| Compound | Symmetry | Functional | Remark | Minimum first-shell coordination distance d_min of Cu [angstrom] | Distance from Cu to its farthest first-shell neighbor [angstrom] |
|---|---|---|---|---|---|
| CuV3O8 | C2/m | DFT (r2SCAN) | doubtful | 1.889 | 1.889 |
| CaCuO2 | P21/m | DFT (r2SCAN) | - | 1.845 | 1.867 |
| Ca2Cu3PdGe2P2 | C2 | DFT (r2SCAN) | - | 2.368 | 2.467 |
| CuNb13O33 | C2/m | hybrid DFT (HSE06) | - | 1.817 | 1.817 |